{"formula": "In5Na3O24Si8", "sg": "C2", "xc": "r2SCAN+rVV10", "heat of formation [eV per atom]": -2.60}
{"formula": "HgIn2Se2", "sg": "P-6m2", "xc": "r2SCAN+rVV10", "heat of formation [eV per atom]": -0.47}
{"formula": "BaBi2Li2Sr", "sg": "P-3m1", "xc": "r2SCAN+rVV10", "heat of formation [eV per atom]": -1.02}
{"formula": "Th2N2S", "sg": "P-3m1", "xc": "HSE06", "heat of formation [eV per atom]": -2.16}